Computed values

the first transition state in the aqueous cleavage of the Si-N bond of SiCl(OH)2-NHSiH3 (a cluster model of nitride with leftover Cl) by H2F3⁻ (3 further explicit waters, etchant at 1 mol/L, associative path; at this point: Si-F forms and H transfer) was studied in ωB97M-V/SMD//B3LYP-D4, where its Wiberg bond index (WBI) for the Si-N bond to the departing group equals 0.81, its net atomic charge of the silicon centre from intrinsic atomic orbitals equals 1.73 e, its IAO partial charge of the leaving nitrogen atom equals -1.19 e and its Wiberg bond order of the Si–F bond being formed equals 0.16.
the fourth transition state in the aqueous cleavage of the Si-N bond of Si(NH2)(OH)2-NHSiH3 (a cluster model of silicon nitride) by HF with H3PO4 (3 further explicit waters, etchant at 1 mol/L, its parts already together, associative path; at this point: 3 H transfers) was studied in ωB97M-V/SMD//B3LYP-D4, where its Wiberg bond index (WBI) for the Si-N bond to the departing group equals 0.46, its net atomic charge of the silicon centre from intrinsic atomic orbitals equals 1.84 e and its IAO partial charge of the leaving nitrogen atom equals -0.93 e.
the second intermediate in the aqueous cleavage of the Si-N bond of SiF2-NH in the ring SiF2NH(SiH2NH)3 (a cluster model of silicon nitride) by water (3 further explicit waters, in pure water, associative path; at this point: adduct) was studied in ωB97M-V/SMD//B3LYP-D4, where its Wiberg bond index (WBI) for the Si-N bond to the departing group equals 0.71, its net atomic charge of the silicon centre from intrinsic atomic orbitals equals 1.86 e, its IAO partial charge of the leaving nitrogen atom equals -1.19 e and its Wiberg bond order of the new Si–O bond equals 0.71.
the third intermediate in the aqueous cleavage of the Si-N bond of Si(NH2)(OH)2-NH2 (a cluster model of silicon nitride) by HF with H3PO4 (3 further explicit waters, etchant at 1 mol/L, its parts already together, associative path; at this point: adduct) was studied in ωB97M-V/SMD//B3LYP-D4, where its Wiberg bond index (WBI) for the Si-N bond to the departing group equals 0.46, its net atomic charge of the silicon centre from intrinsic atomic orbitals equals 1.91 e, its IAO partial charge of the leaving nitrogen atom equals -0.76 e and its Wiberg bond order of the new Si–F bond equals 0.59.
intermediate 1 for Si-N scission in Si(OH)F₂-NHSiH₃ (Si3N4 cluster model) by aqueous H₂PO₄⁻ (3 further explicit waters, etchant at 1 mol/L, associative path; at this point: adduct) was studied in ωB97M-V/SMD//B3LYP-D4, where its Wiberg bond index (WBI) for the Si-N bond to the departing group equals 0.78, its net atomic charge of the silicon centre from intrinsic atomic orbitals equals 1.90 e and its IAO partial charge of the leaving nitrogen atom equals -1.19 e.
Within ωB97M-V/SMD//B3LYP-D4, TS3 (aq.) of F⁻ etching of the Si-N bond in cluster Si(OH)₃-NHSiH₃ modelling Si3N4 (6 further explicit waters, etchant at 1 mol/L, associative path; at this point: H transfer) is found to have a Wiberg bond index (WBI) for the Si-N bond to the departing group of 0.37, a net atomic charge of the silicon centre from intrinsic atomic orbitals of 1.88 e and an IAO partial charge of the leaving nitrogen atom of -0.93 e.
the first transition state in the aqueous cleavage of the Si-N bond of SiF3-N(SiH3)2 (a cluster model of silicon nitride) by H2O2 (keeping its O-O bond) (3 further explicit waters, etchant at 1 mol/L, associative path; at this point: Si-O forms) was studied in ωB97M-V/SMD//B3LYP-D4, where its Wiberg bond index (WBI) for the Si-N bond to the departing group equals 0.81, its net atomic charge of the silicon centre from intrinsic atomic orbitals equals 2.01 e, its IAO partial charge of the leaving nitrogen atom equals -1.35 e and its Wiberg bond order of the Si–O bond being formed equals 0.19.
the second intermediate in the aqueous cleavage of the Si-N bond of Si(SiH3)2(NH2)-NHSiH3 (a cluster model of silicon-rich nitride) by HF with H3O⁺ (3 further explicit waters, etchant at 1 mol/L, its parts already together, associative path; at this point: adduct) was studied in ωB97M-V/SMD//B3LYP-D4, where its Wiberg bond index (WBI) for the Si-N bond to the departing group equals 0.40, its net atomic charge of the silicon centre from intrinsic atomic orbitals equals 0.96 e, its IAO partial charge of the leaving nitrogen atom equals -0.96 e and its Wiberg bond order of the new Si–F bond equals 0.46.
Within ωB97M-V/SMD//B3LYP-D4, the second transition state in the aqueous cleavage of the Si-N bond of Si(NH2)2-NH in the ring Si(NH2)2NH(SiH2NH)3 (a cluster model of silicon nitride) by F⁻ (3 further explicit waters, etchant at 1 mol/L, associative path; at this point: H transfer) is found to have a Wiberg bond index (WBI) for the Si-N bond to the departing group of 0.69, a net atomic charge of the silicon centre from intrinsic atomic orbitals of 1.73 e and an IAO partial charge of the leaving nitrogen atom of -1.17 e.
Within ωB97M-V/SMD//B3LYP-D4, the second transition state in the aqueous cleavage of the Si-N bond of Si(NHSiH3)2(NH2)-NH2 (a cluster model of silicon nitride) by HF2⁻ with NH4⁺ (3 further explicit waters, etchant at 1 mol/L, its parts already together, associative path; at this point: Si-N breaks) is found to have a Wiberg bond index (WBI) for the Si-N bond to the departing group of 0.14, a net atomic charge of the silicon centre from intrinsic atomic orbitals of 1.80 e and an IAO partial charge of the leaving nitrogen atom of -0.83 e.
the fourth transition structure for aqueous-phase cleavage of Si-N in SiF₃-N(CH₃)₂ by F⁻ ion, as a cluster model of SiCN (3 further explicit waters, etchant at 1 mol/L, associative path; at this point: Si-N breaks) was studied in ωB97M-V/SMD//B3LYP-D4, where its Wiberg bond index (WBI) for the Si-N bond to the departing group equals 0.03, its net atomic charge of the silicon centre from intrinsic atomic orbitals equals 2.04 e and its IAO partial charge of the leaving nitrogen atom equals -0.52 e.
the third intermediate in the aqueous cleavage of the Si-N bond of Si(OSiH3)2(NH2)-NHSiH3 (a cluster model of silicon oxynitride) by H2F3⁻ (3 further explicit waters, etchant at 1 mol/L, associative path; at this point: adduct) was studied in ωB97M-V/SMD//B3LYP-D4, where its Wiberg bond index (WBI) for the Si-N bond to the departing group equals 0.43, its net atomic charge of the silicon centre from intrinsic atomic orbitals equals 1.85 e and its IAO partial charge of the leaving nitrogen atom equals -0.94 e.